Crystal & Symmetry & Case & experiment & Method & Remark & Vacuum work function [eV] \\
\hline
ScInN2 & - & (110) film, about 9 Å thick ({100} on the underlying cubic axes), with Y for the outermost Sc & - & DFT (LDA) & - & 3.69 \\
ZrHfSi$_{2}$ & - & (010)-oriented film, thickness t ≈ 11 Å (ordered-cell indices) & - & DFT-PBE & - & 3.86 \\
GeSiC & P3m1 & (11$\bar{2}$0)-oriented surface, 5.0 Å thick & - & DFT-PBEsol & - & 4.70 \\
cubic lutetium dihydride & - & (111)-oriented surface, 14.5 Å thick & - & revPBE+D3(BJ) & - & 2.82 \\
MnP-type palladium monosilicide & - & (010)-oriented surface, 3.5 Å thick & - & DFT (LDA) & - & 4.71 \\
Pt$_{2}$Nb & Immm & (010)-oriented surface, 4.0 Å thick & - & DFT-PBE & - & 5.21 \\
CaSi & - & (001) film, about 10 Å thick & - & DFT-PBEsol & - & 3.47 \\
Al$_{5}$Ni$_{2}$ & C2/m & (100)-oriented surface, 8.9 Å thick & - & DFT (LDA) & - & 3.99 \\
MoNb$_{2}$CN$_{2}$ & P$\bar{6}$m2 & (11$\bar{2}$0)-oriented surface, 8.9 Å thick & - & DFT-PBE & - & 4.14 \\
TiHfSi$_{2}$ & P2$_{1}$/m & (010)-oriented surface, 7.4 Å thick & - & DFT-PBE & - & 3.80 \\
CdV$_{2}$Sc$_{2}$Mg & Cmmm & (100)-oriented surface, 3.8 Å thick & - & DFT-PBEsol & - & 3.22 \\
CuAg & R$\bar{3}$m & (11$\bar{2}$0)-oriented surface, 6.9 Å thick & - & WC & doubtful: the k-mesh, or the interpolation on it, may be too coarse & 4.15 \\
MnPTe$_{3}$ & - & isolated sheet & - & DFT-PBE & - & 4.44 \\
C$_{4}$Si & R$\bar{3}$m & (10$\bar{1}$1)-oriented surface, 9.5 Å thick & - & DFT-PBE & - & 5.10 \\
MnP-type platinum silicide & - & (001)-oriented surface, 11.9 Å thick & PtSi (Pnma): work function = 5.4 eV (300 K) & DFT-PBEsol & - & 4.77 \\
MoNbSe$_{4}$ & Pmmn & isolated sheet, 1 monolayer & - & DFT-r2SCAN & - & 5.63 \\